Calculations on the band of the symmetric Ti-F stretch of F bonded to three Ti (the higher in wavenumber of 2 such; one mode per cell) on TiN(111), with a full layer of F in the places of the next N (0.9 nm² supercell) with GGA-PBEsol (remark: such values missed their lab check in r2SCAN+rVV10; an idealized termination) yield a harmonic wavenumber of 498 cm-1.